Computed values

We ran HSE06 on the TiIn (100) surface [Pmma, #51] (slab thickness = 9.7 Å) (remark: doubtful: it includes the strain energy of another functional's geometry) and found that its surface energy is 1.20 J/m².

We ran vdW-DF2 on the IrO₃ (112̄0) surface [R3̄c, #167] (slab thickness = 12.0 Å) (remark: doubtful: it includes the strain energy of another functional's geometry) and found that its surface energy is 1.04 J/m².

When the Ru₄Ir (101̄1) surface [R3̄m, #166] (slab thickness = 6.9 Å) is calculated with BEEF-vdW (remark: doubtful: it includes the strain energy of another functional's geometry), the surface energy is 2.96 J/m².

We ran PBEsol on the TiTaMo₄ (010) surface [Cmmm, #65] (slab thickness = 9.5 Å) and found that its surface energy is 4.18 J/m².

We ran HSE12s on the Ta₂Nb₅ (0001) surface [R3̄m, #166] (slab thickness = 13.3 Å) (remark: doubtful: it includes the strain energy of another functional's geometry) and found that its surface energy is 2.95 J/m².

When the Ti₃Ir (110) surface [Fm3̄m, #225] (slab thickness = 6.6 Å) is calculated with r²SCAN+SOC, the surface energy is 2.13 J/m².

When the (100) surface of Ga2Al3As3Sb2 [Imm2] (4.1 Å film) is calculated with LDA (remark: doubtful: it includes the strain energy of another functional's geometry), the surface energy is 0.65 J/m².

We ran r²SCAN+SOC on the YAu₂Ga₂ (100) surface [P4/nmm, #129] (slab thickness = 4.3 Å) (remark: doubtful: it includes the strain energy of another functional's geometry) and found that its surface energy is 1.07 J/m².

We ran r²SCAN+D3(BJ)-ATM on the Mg₂ZnN₂ (110) surface [I4/mmm, #139] (slab thickness = 13.3 Å) and found that its surface energy is 0.89 J/m².

When the (010) surface of HfZrW2C4 [C2/m] (4.7 Å film) is calculated with HSE12s (remark: doubtful: it includes the strain energy of another functional's geometry), the surface energy is 3.29 J/m².

We ran PET-OMat-S (machine-learned potential) on the AlBAs₂ (100) surface [P4̄m2, #115] (slab thickness = 5.5 Å) and found that its surface energy is 0.77 J/m².

When the InGaBSb₃ (100) surface [Imm2, #44] (slab thickness = 8.3 Å) is calculated with PBEsol, the surface energy is 0.49 J/m².

We ran r2SCAN on the MgAgInSe₃ (010) surface [Cm, #8] (slab thickness = 6.4 Å) and found that its surface energy is 0.43 J/m².

When the ordered HgSe₀.₅Te₀.₅ (110) surface [Pmn2₁, #31] (slab thickness = 8.0 Å) is calculated with PBEsol, the surface energy is 0.29 J/m².

We ran r²SCAN+D3(BJ)-ATM on the GaAl₂AsSb₂ (100) surface [I4̄m2, #119] (slab thickness = 8.5 Å) and found that its surface energy is 0.75 J/m².

When the (101) surface of Zr4RuRh [P4/mmm] (9.4 Å film) is calculated with r²SCAN+SOC (remark: doubtful: it includes the strain energy of another functional's geometry), the surface energy is 2.04 J/m².

When the Sc₃HfCu₂ (110) surface [P4mm, #99] (slab thickness = 9.0 Å) is calculated with r2SCAN (remark: doubtful), the surface energy is 1.35 J/m².

When the Ta₂RuAl₃ (101̄0) surface [P6₃/mmc, #194] (slab thickness = 8.8 Å) is calculated with PBEsol, the surface energy is 2.01 J/m².

We ran r²SCAN+SOC on the (11-20) surface of TiNbMo2N4 [P-6m2] (7.1 Å film) and found that its surface energy is 2.71 J/m².

When the (100) surface of UAsS [P4/nmm] (3.8 Å film) is calculated with HSE06 (remark: doubtful: it includes the strain energy of another functional's geometry), the surface energy is 0.89 J/m².

We ran r2SCAN on the La₂NiTiO₆ (112̄0) surface [R3̄, #148] (slab thickness = 5.6 Å) (remark: not the ground state) and found that its surface energy is 1.11 J/m².

When the K₂UO₄ (001) surface [I4/mmm, #139] (slab thickness = 19.8 Å) is calculated with LDA+U (remark: doubtful: it includes the strain energy of another functional's geometry), the surface energy is 0.26 J/m².

We ran PBEsol on the InAlSbAs (112̄0) surface [P3m1, #156] (slab thickness = 8.6 Å) and found that its surface energy is 0.51 J/m².

We ran MS2 on the MgPbSSe (112̄0) surface [P6̄m2, #187] (slab thickness = 9.9 Å) (remark: doubtful: it includes the strain energy of another functional's geometry) and found that its surface energy is 0.49 J/m².